NiₓMg₁₋ₓTa₂O₆ (x = 0.75) (P4₂/mnm, no. 136), randomly substituted solid solution by r2SCAN+U → volume per atom 11.3 A^3/atom